First-principles data

Calculations on NdAgSe2 in P-421m with r2SCAN+rVV10 yield a heat of formation of -1.41 eV per atom.
With DFT-r2SCAN, we obtain for NiRhAs in P4/nmm a magnetic moment per atom of 0.00 μ_B/atom.
Calculations on tetragonal Be$_2$Pt in P4/nmm with DFT-r2SCAN yield a bulk modulus K of 162 GPa.
With r2SCAN+rVV10, we obtain for orthorhombic titanium(III) oxyfluoride in Cmmm a calculated energy band gap of 0.25 eV.